Relaxed structures from a DFT study of these cases:
- an N vacancy with added H near the interface of h-BN on monolayer MoS2
- an N vacancy near the interface of h-BN on monolayer MoS2

They can include metastable forms and reference structures, such as a clean host or a free molecule. Learned potentials proposed many of the starting structures, and made any amorphous part.

A periodic cell (B126HMo26N126S52, charge -1), relaxed in r2SCAN+rVV10:
331
Lattice="11.4384 0 0 0 19.8119 0 0 0 16.3476" pbc="T T T"
S 1.581 0.369 1.527
S 9.938 1.136 1.53
S 6.856 1.897 1.534
S 3.777 2.652 1.532
S 0.695 3.415 1.539
S 9.057 4.179 1.549
S 5.98 4.937 1.541
S 2.894 5.697 1.535
S 11.251 6.461 1.546
S 8.18 7.222 1.549
S 5.102 7.985 1.536
S 2.013 8.751 1.536
S 10.373 9.511 1.544
S 7.301 10.272 1.542
S 4.219 11.038 1.538
S 1.136 11.799 1.539
S 9.495 12.555 1.536
S 6.415 13.318 1.538
S 3.338 14.082 1.541
S 0.26 14.84 1.531
S 8.614 15.601 1.524
S 5.533 16.366 1.531
S 2.461 17.128 1.531
S 10.821 17.892 1.52
S 7.734 18.658 1.521
S 4.656 19.419 1.527
Mo 8.178 0.62 3.076
Mo 5.097 1.382 3.08
Mo 2.019 2.143 3.082
Mo 10.378 2.905 3.09
Mo 7.297 3.667 3.093
Mo 4.217 4.429 3.085
Mo 1.139 5.191 3.09
Mo 9.498 5.954 3.1
Mo 6.417 6.716 3.092
Mo 3.338 7.479 3.082
Mo 0.259 8.242 3.091
Mo 8.618 9.004 3.095
Mo 5.538 9.766 3.087
Mo 2.458 10.528 3.086
Mo 10.816 11.291 3.089
Mo 7.738 12.052 3.088
Mo 4.658 12.814 3.09
Mo 1.577 13.577 3.088
Mo 9.937 14.338 3.079
Mo 6.858 15.1 3.08
Mo 3.778 15.863 3.086
Mo 0.698 16.624 3.076
Mo 9.057 17.386 3.067
Mo 5.978 18.148 3.075
Mo 2.899 18.91 3.078
Mo 11.258 19.67 3.073
S 1.576 0.363 4.627
S 9.936 1.118 4.629
S 6.855 1.881 4.633
S 3.777 2.648 4.631
S 0.702 3.409 4.637
S 9.056 4.17 4.646
S 5.971 4.936 4.64
S 2.9 5.701 4.633
S 11.262 6.463 4.644
S 8.173 7.227 4.647
S 5.093 7.987 4.635
S 2.021 8.749 4.634
S 10.378 9.514 4.641
S 7.295 10.275 4.639
S 4.217 11.033 4.636
S 1.137 11.797 4.637
S 9.496 12.564 4.635
S 6.42 13.325 4.636
S 3.336 14.085 4.639
S 0.253 14.85 4.631
S 8.619 15.613 4.624
S 5.541 16.374 4.631
S 2.454 17.136 4.63
S 10.812 17.893 4.62
S 7.739 18.652 4.621
S 4.658 19.416 4.627
B 4.497 0.047 7.936
N 8.31 0.05 7.934
B 2.045 0.519 7.933
N 5.859 0.52 7.942
N 3.407 0.992 7.932
B 3.68 2.406 7.931
B 2.861 4.764 7.946
B 4.495 6.65 7.941
B 2.044 7.122 7.942
N 3.406 7.595 7.925
B 3.678 9.011 7.927
B 1.228 9.483 7.946
N 5.041 9.482 7.95
N 2.59 9.955 7.948
B 9.399 12.316 7.941
B 8.581 14.673 7.94
N 9.944 15.143 7.939
B 10.217 16.558 7.922
B 7.764 17.03 7.928
N 9.127 17.502 7.907
N 6.674 17.973 7.944
B 0.412 18.445 7.933
B 9.399 18.917 7.912
B 6.948 19.389 7.93
N 10.761 19.389 7.926
B 11.033 0.992 7.953
N 0.956 1.464 7.956
B 8.583 1.464 7.976
B 6.132 1.935 7.959
N 9.944 1.937 8.005
N 7.494 2.408 8.01
B 1.228 2.878 7.969
N 5.042 2.879 7.958
B 10.216 3.349 8.04
N 2.589 3.351 7.952
N 0.138 3.823 8.032
B 7.765 3.82 8.043
B 5.314 4.292 7.972
N 6.676 4.765 8.039
B 0.411 5.235 8.017
N 4.224 5.236 7.953
N 1.771 5.708 7.974
B 6.946 6.178 8.03
N 5.859 7.122 7.986
B 11.033 7.593 8.009
N 0.954 8.066 7.967
B 8.581 8.066 8.021
B 6.128 8.538 7.965
N 9.942 8.538 8.026
N 7.492 9.01 8.002
B 10.216 9.955 7.964
N 0.139 10.426 7.963
B 7.763 10.428 7.961
B 5.312 10.9 7.968
N 9.126 10.897 7.96
B 2.863 11.371 7.983
N 6.675 11.37 7.976
B 0.413 11.843 7.966
N 4.224 11.842 8.012
N 1.774 12.313 8.011
B 6.946 12.788 7.975
N 10.761 12.784 7.962
B 4.496 13.258 8.035
N 8.309 13.257 7.955
B 2.047 13.729 8.031
N 5.857 13.729 8.027
B 11.034 14.201 7.963
N 0.957 14.671 8.017
B 6.129 15.145 8.003
B 3.679 15.615 8.047
N 7.491 15.615 7.96
B 1.23 16.086 7.996
N 5.04 16.087 8.034
N 2.59 16.557 8.032
N 0.14 17.029 7.951
B 5.313 17.501 7.978
B 2.862 17.972 7.98
N 4.224 18.444 7.975
N 1.774 18.916 7.952
N 9.127 4.294 8.092
B 9.399 5.706 8.079
N 10.759 6.18 8.066
N 8.309 6.652 8.09
N 3.407 14.2 8.073
N 4.495 0.034 11.242
B 8.308 0.03 11.217
N 2.044 0.506 11.238
B 5.856 0.502 11.235
B 3.405 0.975 11.241
N 11.032 0.976 11.23
B 0.955 1.446 11.238
N 8.581 1.447 11.236
N 6.129 1.919 11.244
B 9.943 1.913 11.24
N 3.678 2.392 11.243
B 7.49 2.382 11.246
N 1.228 2.865 11.248
B 5.039 2.858 11.24
B 2.59 3.334 11.24
N 5.312 4.277 11.237
B 6.67 4.733 11.245
N 2.864 4.753 11.23
B 4.224 5.22 11.225
B 1.778 5.694 11.229
N 4.502 6.64 11.216
N 2.051 7.112 11.209
B 5.853 7.107 11.236
B 3.411 7.585 11.201
B 0.974 8.059 11.217
N 6.13 8.529 11.231
N 3.68 9 11.197
N 1.232 9.472 11.216
B 5.031 9.481 11.207
B 2.594 9.948 11.211
B 0.154 10.423 11.228
N 7.762 10.416 11.25
N 5.313 10.888 11.225
N 2.863 11.359 11.234
B 6.665 11.372 11.23
N 0.413 11.83 11.237
B 4.221 11.836 11.238
B 1.776 12.306 11.243
N 9.398 12.297 11.244
N 6.946 12.774 11.24
B 10.763 12.776 11.239
B 8.307 13.248 11.235
B 5.855 13.722 11.249
N 11.032 14.185 11.238
B 0.955 14.661 11.247
N 8.581 14.657 11.226
N 6.129 15.131 11.249
B 9.942 15.131 11.221
B 7.491 15.603 11.226
N 1.227 16.073 11.244
N 10.214 16.543 11.208
B 0.138 17.016 11.22
N 7.763 17.015 11.211
N 5.312 17.488 11.243
B 9.125 17.487 11.202
N 2.861 17.96 11.248
B 6.674 17.958 11.222
N 0.41 18.43 11.218
B 4.222 18.43 11.244
B 1.771 18.901 11.233
N 9.398 18.901 11.202
N 6.946 19.373 11.221
B 10.759 19.371 11.213
N 10.217 3.333 11.26
B 0.14 3.803 11.254
N 7.764 3.804 11.261
B 9.126 4.26 11.261
N 0.412 5.225 11.257
N 9.4 5.69 11.284
N 6.948 6.162 11.261
B 10.769 6.16 11.269
B 8.299 6.574 11.318
N 11.039 7.584 11.258
B 10.006 8.548 11.308
B 7.446 9.041 11.295
N 10.221 9.943 11.255
B 9.129 10.896 11.253
N 4.496 13.245 11.261
N 2.045 13.716 11.262
B 3.406 14.191 11.264
N 3.678 15.603 11.268
B 5.039 16.076 11.253
B 2.588 16.546 11.253
N 8.582 8.055 11.57
H 8.574 8.061 12.612
N 4.779 8.051 14.449
B 9.137 17.486 14.443
N 10.498 17.957 14.435
N 8.048 18.428 14.441
N 0.693 0.031 14.512
B 8.32 0.03 14.483
B 5.869 0.502 14.55
N 9.681 0.503 14.476
N 7.231 0.974 14.521
B 9.953 1.915 14.543
N 3.962 3.807 14.546
N 1.511 4.277 14.543
B 4.232 5.219 14.513
B 1.785 5.69 14.515
N 5.596 5.694 14.512
N 3.145 6.164 14.463
N 0.695 6.635 14.519
B 5.862 7.106 14.51
B 3.416 7.577 14.456
N 7.231 7.58 14.544
B 0.97 8.049 14.52
N 2.328 8.521 14.453
B 5.047 9.466 14.5
B 2.599 9.937 14.493
N 6.409 9.938 14.547
N 3.96 10.408 14.485
N 1.511 10.88 14.526
B 4.233 11.825 14.545
N 9.681 13.713 14.543
N 7.231 14.184 14.539
B 9.954 15.13 14.502
B 7.504 15.601 14.504
N 11.315 15.6 14.495
N 8.865 16.071 14.455
N 6.415 16.542 14.502
B 0.149 17.015 14.486
N 1.51 17.486 14.517
B 6.687 17.957 14.495
B 1.783 18.9 14.539
N 5.598 18.9 14.528
B 10.77 19.371 14.476
B 3.417 0.974 14.582
B 0.966 1.445 14.555
N 4.779 1.447 14.576
N 2.327 1.919 14.574
B 7.502 2.387 14.566
N 11.315 2.389 14.553
B 5.051 2.86 14.575
N 8.864 2.861 14.568
B 2.6 3.332 14.564
N 6.413 3.334 14.571
B 0.151 3.802 14.575
B 9.137 4.272 14.607
B 6.682 4.746 14.578
N 10.499 4.749 14.587
N 8.046 5.22 14.604
B 10.776 6.159 14.583
B 8.317 6.629 14.619
N 9.68 7.108 14.59
B 9.961 8.524 14.619
B 7.495 8.999 14.597
N 11.317 8.993 14.563
N 8.863 9.464 14.595
B 0.151 10.412 14.57
B 9.137 10.887 14.604
B 6.683 11.356 14.576
N 10.498 11.352 14.588
N 8.046 11.825 14.586
B 1.783 12.298 14.56
N 5.595 12.296 14.557
N 3.144 12.767 14.557
B 10.771 12.772 14.574
N 0.694 13.24 14.56
B 8.32 13.244 14.566
B 5.869 13.714 14.568
B 3.417 14.185 14.579
B 0.966 14.658 14.551
N 4.78 14.655 14.568
N 2.327 15.127 14.563
B 5.053 16.072 14.555
B 2.6 16.544 14.558
N 3.963 17.014 14.558
B 4.235 18.428 14.56
N 3.145 19.372 14.565

A periodic cell (B126HMo26N126S52, charge +1), relaxed in HSE06+D3(BJ):
331
Lattice="11.4384 0 0 0 19.8119 0 0 0 16.3476" pbc="T T T"
S 7.359 1.439 1.548
S 4.279 2.203 1.55
S 1.202 2.963 1.548
S 9.559 3.719 1.541
S 6.473 4.484 1.541
S 3.396 5.252 1.545
S 0.326 6.014 1.541
S 8.677 6.78 1.521
S 5.589 7.546 1.541
S 2.519 8.307 1.545
S 10.885 9.073 1.542
S 7.796 9.839 1.543
S 4.715 10.596 1.547
S 1.641 11.356 1.549
S 10.438 0.679 1.551
S 10.001 12.121 1.55
S 6.919 12.881 1.552
S 3.84 13.638 1.553
S 0.76 14.401 1.554
S 9.118 15.164 1.554
S 6.041 15.923 1.555
S 2.961 16.685 1.556
S 11.317 17.448 1.555
S 8.239 18.208 1.554
S 5.162 18.97 1.554
S 2.081 19.732 1.554
Mo 8.679 0.175 3.085
Mo 5.601 0.937 3.084
Mo 2.521 1.699 3.084
Mo 10.879 2.459 3.079
Mo 7.798 3.22 3.075
Mo 4.717 3.984 3.077
Mo 1.639 4.745 3.076
Mo 9.998 5.506 3.063
Mo 6.915 6.271 3.063
Mo 3.835 7.033 3.075
Mo 0.76 7.795 3.074
Mo 9.119 8.56 3.065
Mo 6.036 9.322 3.075
Mo 2.958 10.083 3.08
Mo 11.32 10.846 3.079
Mo 8.24 11.609 3.08
Mo 5.159 12.368 3.084
Mo 2.08 13.13 3.086
Mo 10.439 13.894 3.086
Mo 7.36 14.655 3.087
Mo 4.281 15.415 3.088
Mo 1.2 16.178 3.088
Mo 9.558 16.941 3.088
Mo 6.481 17.702 3.088
Mo 3.402 18.464 3.088
Mo 0.32 19.226 3.087
S 10.438 0.686 4.617
S 7.361 1.448 4.615
S 4.281 2.211 4.615
S 1.199 2.97 4.613
S 9.558 3.733 4.605
S 6.478 4.496 4.604
S 3.396 5.255 4.609
S 0.315 6.014 4.603
S 8.677 6.778 4.592
S 5.598 7.539 4.603
S 2.516 8.302 4.61
S 10.876 9.064 4.605
S 7.801 9.826 4.605
S 4.718 10.588 4.613
S 1.639 11.35 4.616
S 10 12.114 4.615
S 6.921 12.875 4.617
S 3.84 13.634 4.619
S 0.759 14.398 4.62
S 9.118 15.162 4.62
S 6.042 15.922 4.621
S 2.961 16.685 4.621
S 11.317 17.449 4.621
S 8.239 18.212 4.621
S 5.163 18.974 4.62
S 2.081 19.737 4.62
B 4.797 0.339 7.927
N 8.611 0.34 7.876
B 2.346 0.809 7.938
N 6.159 0.811 7.893
N 3.708 1.282 7.922
B 11.334 1.282 7.905
N 1.257 1.754 7.91
B 8.883 1.754 7.88
B 6.432 2.226 7.888
N 10.245 2.227 7.886
B 3.98 2.697 7.892
N 7.794 2.699 7.888
B 1.529 3.169 7.887
N 5.343 3.17 7.892
N 2.891 3.641 7.88
B 10.517 3.642 7.9
N 0.44 4.114 7.892
B 8.066 4.114 7.92
B 5.615 4.585 7.911
N 9.428 4.586 7.932
B 3.164 5.056 7.882
N 6.977 5.057 7.944
B 0.712 5.529 7.898
N 4.526 5.529 7.905
N 2.074 6.001 7.884
N 11.061 6.473 7.936
B 4.798 6.943 7.919
B 2.346 7.415 7.886
N 3.709 7.887 7.896
B 11.333 7.888 7.926
N 1.256 8.359 7.894
B 3.981 9.302 7.892
B 1.529 9.774 7.881
N 5.343 9.773 7.917
N 2.891 10.245 7.871
B 10.516 10.246 7.918
N 0.439 10.717 7.889
B 8.065 10.717 7.929
B 5.615 11.189 7.902
N 9.427 11.188 7.917
B 3.164 11.662 7.882
N 6.976 11.66 7.908
B 0.713 12.134 7.891
N 4.526 12.133 7.89
N 2.075 12.605 7.894
B 9.7 12.605 7.895
B 7.248 13.077 7.892
N 11.062 13.077 7.899
B 4.797 13.55 7.91
N 8.611 13.548 7.886
B 2.347 14.021 7.935
N 6.159 14.02 7.901
N 3.709 14.493 7.947
B 11.336 14.492 7.924
B 8.884 14.964 7.894
B 6.431 15.436 7.913
N 10.246 15.435 7.919
N 7.794 15.907 7.897
B 10.519 16.85 7.936
B 8.066 17.322 7.901
B 5.614 17.794 7.944
N 9.429 17.793 7.909
N 6.976 18.265 7.907
B 9.701 19.207 7.902
B 7.248 19.679 7.889
N 11.063 19.679 7.926
B 9.7 6.001 7.952
B 7.248 6.472 7.966
N 8.61 6.944 7.99
N 6.16 7.415 7.962
B 8.882 8.36 7.971
B 6.432 8.83 7.951
N 10.243 8.831 7.952
N 7.793 9.301 7.969
N 1.258 14.964 7.96
B 3.981 15.908 7.973
B 1.531 16.378 7.988
N 5.342 16.379 7.953
N 2.892 16.85 8.007
N 0.441 17.321 7.98
B 3.163 18.265 7.992
B 0.713 18.735 7.967
N 4.525 18.737 7.967
N 2.074 19.207 7.983
B 8.614 6.938 11.141
B 10.247 2.217 11.248
B 7.795 2.687 11.242
B 5.344 3.161 11.248
N 10.519 3.636 11.242
B 0.444 4.106 11.243
N 8.069 4.107 11.23
N 5.618 4.579 11.242
B 9.431 4.573 11.216
B 6.977 5.045 11.215
N 0.716 5.523 11.242
B 4.527 5.522 11.242
B 2.079 5.995 11.246
N 9.702 5.995 11.206
N 7.253 6.466 11.204
B 11.07 6.467 11.216
N 4.801 6.938 11.242
B 6.158 7.412 11.216
B 3.711 7.883 11.246
N 11.337 7.881 11.23
B 1.263 8.355 11.242
N 8.886 8.351 11.203
N 6.434 8.825 11.231
B 10.252 8.828 11.215
B 7.793 9.302 11.215
B 5.343 9.771 11.242
N 10.52 10.239 11.242
B 0.444 10.714 11.248
N 8.068 10.711 11.242
B 9.43 11.185 11.242
B 6.978 11.657 11.248
N 4.8 0.334 11.258
B 8.612 0.331 11.255
N 2.349 0.806 11.259
B 6.161 0.802 11.255
B 3.71 1.275 11.257
N 11.336 1.277 11.257
B 1.26 1.747 11.256
N 8.885 1.748 11.252
N 6.434 2.22 11.252
N 3.983 2.693 11.258
N 1.532 3.164 11.256
B 2.894 3.634 11.253
N 3.167 5.051 11.254
N 2.35 7.41 11.251
N 3.983 9.297 11.252
N 1.532 9.768 11.252
B 2.894 10.242 11.252
N 5.617 11.183 11.253
N 3.166 11.655 11.257
N 0.715 12.126 11.256
B 4.527 12.129 11.255
B 2.077 12.6 11.256
N 9.702 12.597 11.255
N 7.251 13.069 11.257
B 11.064 13.071 11.255
N 4.8 13.541 11.258
B 8.612 13.542 11.255
N 2.349 14.013 11.258
B 6.161 14.014 11.256
B 3.71 14.486 11.257
N 11.336 14.484 11.258
B 1.259 14.957 11.257
N 8.884 14.956 11.259
N 6.434 15.428 11.258
B 10.246 15.428 11.257
N 3.982 15.899 11.258
B 7.795 15.899 11.257
N 1.531 16.371 11.258
B 5.344 16.371 11.257
B 2.893 16.843 11.257
N 10.518 16.843 11.259
B 0.442 17.314 11.258
N 8.067 17.314 11.259
N 5.617 17.786 11.258
B 9.429 17.785 11.257
N 3.165 18.258 11.259
B 6.978 18.257 11.257
N 0.714 18.73 11.259
B 4.527 18.729 11.257
B 2.076 19.201 11.258
N 9.701 19.201 11.258
N 7.251 19.673 11.257
B 11.063 19.672 11.257
H 8.624 6.913 13.227
N 8.617 6.924 14.263
B 9.754 5.939 14.531
B 7.193 6.432 14.513
B 8.9 8.406 14.506
N 7.8 9.289 14.549
B 3.99 15.892 14.54
B 1.54 16.362 14.527
N 2.901 16.833 14.508
N 0.45 17.304 14.538
B 3.172 18.246 14.523
B 0.722 18.716 14.55
N 4.533 18.72 14.547
N 2.083 19.189 14.533
B 4.804 0.319 14.586
N 8.619 0.324 14.638
B 2.354 0.788 14.579
N 6.167 0.796 14.619
N 3.715 1.263 14.595
B 11.345 1.258 14.615
N 1.265 1.734 14.611
B 8.892 1.733 14.636
B 6.437 2.205 14.627
N 10.254 2.206 14.636
B 3.985 2.673 14.629
N 7.802 2.685 14.625
B 1.539 3.143 14.639
N 5.348 3.151 14.63
N 2.897 3.621 14.645
B 10.534 3.61 14.63
N 0.448 4.093 14.639
B 8.071 4.086 14.591
B 5.608 4.558 14.617
N 9.438 4.565 14.588
B 3.167 5.032 14.646
N 6.979 5.038 14.573
B 0.729 5.5 14.633
N 4.53 5.509 14.623
N 2.08 5.981 14.644
N 11.069 6.452 14.584
B 4.788 6.921 14.608
B 2.349 7.395 14.634
N 6.161 7.395 14.555
N 3.71 7.868 14.625
B 11.345 7.873 14.586
N 1.257 8.34 14.621
B 6.431 8.819 14.56
N 10.249 8.818 14.566
B 3.984 9.285 14.622
B 1.535 9.761 14.633
N 5.35 9.753 14.597
N 2.897 10.227 14.64
B 10.527 10.246 14.61
N 0.447 10.703 14.632
B 8.073 10.718 14.6
B 5.621 11.176 14.614
N 9.434 11.175 14.612
B 3.171 11.647 14.629
N 6.983 11.646 14.618
B 0.722 12.123 14.626
N 4.533 12.115 14.622
N 2.083 12.589 14.617
B 9.709 12.597 14.629
B 7.256 13.067 14.63
N 11.071 13.062 14.621
B 4.806 13.535 14.603
N 8.618 13.534 14.637
B 2.357 14.007 14.577
N 6.167 14.005 14.615
N 3.718 14.476 14.565
B 11.345 14.479 14.593
N 1.268 14.947 14.555
B 8.892 14.951 14.626
B 6.439 15.422 14.602
N 10.255 15.419 14.6
N 7.802 15.892 14.62
N 5.35 16.363 14.561
B 10.527 16.834 14.582
B 8.075 17.306 14.615
B 5.622 17.777 14.57
N 9.437 17.777 14.608
N 6.984 18.25 14.607
B 9.71 19.189 14.613
B 7.257 19.662 14.623
N 11.071 19.66 14.591

A periodic cell (B126HMo26N126S52, net moment 1 μB), relaxed in HSE06+D3(BJ):
331
Lattice="11.4384 0 0 0 19.8119 0 0 0 16.3476" pbc="T T T"
S 1.568 0.639 1.547
S 9.925 1.403 1.548
S 3.325 14.356 1.548
S 0.247 15.118 1.546
S 8.61 15.881 1.546
S 5.528 16.644 1.546
S 2.447 17.405 1.545
S 10.807 18.167 1.545
S 7.729 18.931 1.546
S 4.649 19.692 1.547
S 6.846 2.167 1.551
S 3.769 2.928 1.552
S 0.688 3.689 1.552
S 9.043 4.454 1.556
S 5.966 5.216 1.56
S 2.891 5.977 1.557
S 11.246 6.739 1.556
S 8.164 7.5 1.561
S 5.088 8.259 1.562
S 2.009 9.022 1.556
S 10.366 9.783 1.555
S 7.286 10.542 1.557
S 4.207 11.304 1.554
S 1.127 12.068 1.551
S 9.487 12.829 1.55
S 6.408 13.591 1.55
Mo 11.246 0.131 3.079
Mo 8.167 0.895 3.081
Mo 5.087 1.656 3.083
Mo 2.008 2.416 3.083
Mo 10.365 3.18 3.084
Mo 7.285 3.943 3.088
Mo 4.208 4.704 3.089
Mo 1.129 5.467 3.088
Mo 9.485 6.23 3.091
Mo 6.406 6.991 3.094
Mo 3.329 7.753 3.092
Mo 0.249 8.516 3.089
Mo 8.606 9.276 3.091
Mo 5.527 10.038 3.091
Mo 2.447 10.801 3.087
Mo 10.806 11.562 3.085
Mo 7.727 12.323 3.085
Mo 4.646 13.086 3.084
Mo 1.566 13.85 3.081
Mo 9.928 14.611 3.08
Mo 6.848 15.373 3.08
Mo 3.767 16.136 3.079
Mo 0.688 16.897 3.079
Mo 9.049 17.659 3.079
Mo 5.969 18.422 3.079
Mo 2.888 19.182 3.079
S 1.568 0.636 4.613
S 9.926 1.399 4.614
S 6.846 2.161 4.617
S 3.768 2.921 4.617
S 0.688 3.685 4.617
S 9.045 4.449 4.62
S 5.966 5.211 4.624
S 2.889 5.974 4.622
S 11.248 6.739 4.622
S 8.167 7.5 4.625
S 5.087 8.262 4.626
S 2.008 9.026 4.622
S 10.368 9.787 4.621
S 7.288 10.547 4.622
S 4.205 11.31 4.62
S 1.126 12.073 4.617
S 9.489 12.833 4.616
S 6.407 13.596 4.615
S 3.324 14.36 4.614
S 0.247 15.121 4.613
S 8.61 15.883 4.613
S 5.528 16.645 4.612
S 2.446 17.405 4.612
S 10.807 18.166 4.612
S 7.729 18.929 4.612
S 4.648 19.689 4.613
B 4.957 0.109 7.889
N 8.771 0.11 7.894
B 2.506 0.582 7.903
N 6.319 0.581 7.881
B 0.056 1.054 7.926
N 3.868 1.054 7.892
N 1.417 1.526 7.935
B 9.044 1.525 7.916
B 6.592 1.997 7.884
N 10.405 1.997 7.949
B 4.14 2.469 7.9
N 7.955 2.468 7.908
N 5.502 2.94 7.883
N 3.05 3.413 7.937
B 8.227 3.884 7.925
B 5.775 4.356 7.887
B 3.323 4.827 7.929
N 7.137 4.826 7.896
N 4.684 5.298 7.891
B 7.409 6.242 7.894
B 4.958 6.714 7.88
N 8.771 6.712 7.917
B 2.506 7.185 7.918
N 6.32 7.185 7.862
B 0.055 7.656 7.932
N 3.867 7.657 7.882
N 1.416 8.128 7.914
B 9.043 8.128 7.899
B 6.592 8.6 7.875
N 10.404 8.599 7.904
B 4.141 9.072 7.882
N 7.954 9.072 7.88
B 1.69 9.543 7.89
N 5.503 9.545 7.882
N 3.052 10.016 7.89
B 10.676 10.015 7.886
N 0.6 10.487 7.88
B 8.225 10.488 7.899
B 5.775 10.96 7.923
N 9.587 10.96 7.89
B 3.325 11.431 7.916
N 7.136 11.432 7.932
B 0.873 11.903 7.888
N 4.686 11.903 7.949
N 2.235 12.374 7.912
B 9.859 12.375 7.903
N 11.221 12.846 7.889
N 8.77 13.319 7.941
B 2.508 13.789 7.932
B 0.055 14.261 7.896
N 1.418 14.732 7.906
B 9.041 14.733 7.936
N 10.403 15.205 7.901
B 1.69 16.147 7.902
N 3.052 16.618 7.926
B 10.676 16.619 7.887
N 0.6 17.091 7.875
B 8.225 17.09 7.925
B 5.774 17.562 7.939
N 9.586 17.563 7.891
B 3.324 18.034 7.907
N 7.135 18.034 7.921
B 0.872 18.507 7.882
N 4.685 18.505 7.911
N 2.234 18.978 7.888
B 9.86 18.978 7.889
B 7.408 19.449 7.894
N 11.222 19.451 7.889
B 1.689 2.941 7.959
B 10.677 3.412 7.976
N 0.6 3.884 7.994
N 9.588 4.355 7.968
B 0.872 5.298 7.98
N 2.233 5.77 7.953
B 9.86 5.77 7.958
N 11.221 6.241 7.973
B 7.408 12.847 7.961
B 4.958 13.318 7.98
N 6.319 13.79 7.997
N 3.869 14.261 7.975
B 6.591 15.204 7.986
B 4.141 15.675 7.965
N 7.952 15.676 7.96
N 5.502 16.147 7.981
B 8.771 0.107 11.249
B 6.32 0.58 11.249
N 0.056 1.05 11.249
B 3.869 1.051 11.249
B 1.417 1.522 11.248
N 9.044 1.52 11.244
N 6.592 1.994 11.243
B 10.405 1.993 11.244
N 4.141 2.466 11.243
B 7.955 2.464 11.234
N 1.689 2.936 11.243
B 5.503 2.939 11.238
B 3.05 3.408 11.234
N 10.678 3.407 11.239
B 0.6 3.88 11.238
N 8.229 3.876 11.216
N 5.775 4.354 11.224
B 9.589 4.351 11.222
N 3.319 4.821 11.215
B 7.141 4.821 11.203
N 0.872 5.295 11.234
B 4.679 5.295 11.202
B 2.232 5.767 11.22
N 9.864 5.766 11.216
N 7.423 6.228 11.179
B 11.223 6.239 11.229
N 4.939 6.706 11.177
B 8.774 6.708 11.203
N 2.5 7.184 11.215
N 0.053 7.656 11.238
B 3.862 7.654 11.202
B 1.414 8.128 11.233
N 9.041 8.128 11.225
N 6.595 8.619 11.177
B 10.402 8.6 11.237
N 4.141 9.071 11.225
B 7.954 9.078 11.202
N 1.689 9.543 11.244
B 5.503 9.55 11.202
B 3.052 10.014 11.24
N 10.677 10.015 11.243
B 0.6 10.487 11.248
N 8.229 10.492 11.216
N 5.774 10.965 11.216
B 9.589 10.961 11.235
N 3.324 11.43 11.245
B 7.137 11.434 11.223
B 4.685 11.905 11.236
N 9.861 12.376 11.246
N 7.41 12.848 11.241
N 4.957 13.319 11.246
B 8.772 13.318 11.246
B 6.32 13.79 11.246
N 4.958 0.108 11.251
N 2.507 0.579 11.25
N 0.873 11.902 11.252
B 2.235 12.373 11.25
B 11.223 12.846 11.251
N 2.507 13.789 11.252
N 0.057 14.261 11.253
B 3.868 14.261 11.251
B 1.418 14.732 11.253
N 9.044 14.733 11.251
N 6.592 15.205 11.251
B 10.405 15.204 11.252
N 4.141 15.676 11.253
B 7.954 15.676 11.251
N 1.69 16.147 11.253
B 5.503 16.148 11.252
B 3.052 16.619 11.253
N 10.678 16.619 11.252
B 0.601 17.09 11.252
N 8.226 17.091 11.252
N 5.775 17.563 11.253
B 9.588 17.561 11.252
N 3.324 18.034 11.253
B 7.137 18.034 11.252
N 0.873 18.505 11.252
B 4.686 18.506 11.252
B 2.235 18.977 11.252
N 9.861 18.976 11.251
N 7.409 19.448 11.251
B 11.222 19.447 11.251
B 6.319 7.184 11.356
H 6.318 7.186 12.74
N 10.407 1.994 14.547
B 1.691 2.937 14.538
B 10.68 3.408 14.524
N 0.602 3.881 14.504
N 9.59 4.351 14.546
B 0.874 5.295 14.523
N 11.223 6.237 14.533
B 7.41 12.843 14.546
B 4.961 13.314 14.525
N 6.322 13.785 14.507
N 3.871 14.256 14.528
B 6.593 15.2 14.516
B 4.143 15.671 14.537
N 7.955 15.672 14.541
N 5.504 16.143 14.522
B 4.959 0.106 14.612
N 8.773 0.106 14.604
B 2.508 0.579 14.595
N 6.321 0.578 14.62
B 0.058 1.05 14.57
N 3.87 1.05 14.607
N 1.419 1.523 14.56
B 9.046 1.521 14.583
B 6.594 1.993 14.623
B 4.142 2.466 14.605
N 7.957 2.465 14.598
N 5.504 2.937 14.632
N 3.053 3.41 14.568
B 8.23 3.879 14.6
B 3.323 4.823 14.596
N 2.235 5.767 14.562
B 9.863 5.765 14.567
N 8.773 6.708 14.643
B 2.506 7.181 14.61
B 0.056 7.652 14.577
N 1.418 8.124 14.595
B 9.045 8.124 14.649
N 10.405 8.595 14.612
B 1.691 9.539 14.62
N 3.054 10.011 14.629
B 10.678 10.011 14.623
N 0.602 10.483 14.623
B 8.228 10.486 14.631
B 5.777 10.957 14.608
N 9.589 10.956 14.619
B 3.327 11.427 14.595
N 7.139 11.428 14.588
B 0.875 11.899 14.614
N 4.689 11.899 14.562
N 2.238 12.37 14.591
B 9.861 12.372 14.6
N 11.224 12.842 14.612
N 8.772 13.315 14.561
B 2.51 13.785 14.57
B 0.058 14.258 14.605
N 1.42 14.728 14.596
B 9.044 14.729 14.566
N 10.406 15.201 14.601
B 1.693 16.143 14.6
N 3.054 16.615 14.576
B 10.679 16.616 14.614
N 0.603 17.087 14.626
B 8.227 17.087 14.576
B 5.776 17.558 14.564
N 9.589 17.559 14.609
B 3.326 18.03 14.594
N 7.138 18.03 14.581
B 0.875 18.503 14.617
N 4.687 18.502 14.591
N 2.237 18.975 14.611
B 9.862 18.975 14.609
B 7.411 19.445 14.606
N 11.224 19.447 14.608
B 5.777 4.351 14.661
N 7.14 4.822 14.665
N 4.685 5.295 14.67
B 7.417 6.233 14.71
B 4.952 6.707 14.726
N 3.869 7.653 14.681
B 6.595 8.604 14.732
B 4.142 9.069 14.669
N 7.955 9.069 14.684
N 5.505 9.541 14.684
N 6.322 7.181 14.785
